Computed values

formula  space group  theory  result
TlPrP₂S₇  P2₁/c  r2SCAN+rVV10  shear modulus of elasticity 13.7 GPa; Young's modulus of elasticity 35.5 GPa; ν 0.30; volumetric mass density 3.90 g/cm3; bulk modulus B 28.7 GPa; elastic anisotropy (universal index) 0.52
Ba₃Ga₃N₅  C2/c  r2SCAN  average partial charge on barium by Bader partitioning 1.42 e; average partial charge on gallium by Bader partitioning 1.46 e; average partial charge on nitrogen by Bader partitioning -1.73 e
InF  Aem2  r2SCAN+rVV10  energy above the convex hull 73 meV atom⁻¹; cohesion energy 3.59 eV atom⁻¹; volumetric mass density 5.84 g/cm3
C₁₄H₁₄BrNO₅  P2₁  r2SCAN+rVV10  effective hole mass parallel to b 1.1 m0
BiMg2VO6  Cmcm  r2SCAN  abs(CQ) for Mg 7.03 MHz; maximum magnesium nuclear quadrupole resonance (NQR) frequency 2.01 MHz; EFG tensor eigenvalue Vzz for V 0.44 ×10²¹ V/m²; EFG asymmetry parameter η at the V site 0.79; abs(CQ) for V 0.547 MHz; maximum vanadium nuclear quadrupole resonance (NQR) frequency 0.110 MHz
CaPd6Al4  P-6m2  r2SCAN  ρ × λ (worst axis) 21.0 ×10⁻¹⁶ Ω m²
Sr₂NiPd₃Ge₄  P4̄m2  r2SCAN  average partial charge on strontium by Bader partitioning 1.41 e; average partial charge on nickel by Bader partitioning -0.23 e; average partial charge on palladium by Bader partitioning -0.75 e; average partial charge on germanium by Bader partitioning -0.08 e
SrPb2GeTe4  P2/m  r2SCAN+rVV10 shifted to the HSE06 gap  refractive index at 26° from [001] at a wavelength of 589 nm 5.34; RI at 589 nm (vibration direction 45° from a) 5.96; real part of the refractive index for E ∥ b at 589 nm 6.12
La₅Tl₃  I4/mcm  r2SCAN  net spin moment 0.14 μB per atom
Ca₃Ag₂Au  Cmmm  r2SCAN  ωp 6.03 eV; root-mean-square Fermi velocity 6.73 ×10⁵ m/s; ρ0 × λ 10.2 ×10⁻¹⁶ Ω m²; smallest principal plasma frequency 5.82 eV; largest principal plasma frequency 6.28 eV; ρ × λ (best axis) 9.68 ×10⁻¹⁶ Ω m²
Ca₂SeF₂  I4/mmm  r2SCAN  electron effective mass m* 1.20 m0
Mg₅RhCu  Cmcm  r2SCAN  volume-specific absorption cross-section σ_abs/V of a small sphere in H₂O (400–700 nm) 19 μm²/μm³; volume-specific absorption cross-section σ_abs/V of a small sphere in H₂O (700–1350 nm) 4.0 μm²/μm³
Mn₄Co₃Ni  P4/mmm  r2SCAN  imaginary dielectric function ε2 (interband only) at 0.5 eV 54; imaginary dielectric function ε2 (interband only) at 0.75 eV 37; imaginary dielectric function ε2 (interband only) at 1 eV 24; imaginary dielectric function ε2 (interband only) at 1.25 eV 19; imaginary dielectric function ε2 (interband only) at 1.5 eV 18; imaginary dielectric function ε2 (interband only) at 2 eV 17
NiPt₆Si₂  C2/m  r2SCAN  EFG tensor eigenvalue Vzz for Ni -3.97 ×10²¹ V/m²; EFG asymmetry parameter η at the Ni site 0.31; abs(CQ) for Ni 15.5 MHz; maximum nickel nuclear quadrupole resonance (NQR) frequency 7.89 MHz; EFG tensor eigenvalue Vzz for Si 1.22 ×10²¹ V/m²; EFG asymmetry parameter η at the Si site 0.89
Li₂Mn₃RhO₈  C2/m  r2SCAN+U shifted to the HSE06 gap  refractive index n (λ → ∞) 2.32; electronic dielectric constant 5.37; 589 nm refractive index 2.48; Δn (long-wavelength limit) 0.098; optical anisotropy Δn (589 nm) 0.126; energy at which direct absorption first reaches 1 per micrometre 2.47 eV
Mg₃Cu₄  I4/mmm  r2SCAN  n(Cu 3d) per atom summed over filled states 9.8; occupied Cu 3d band center relative to the Fermi level -3.05 eV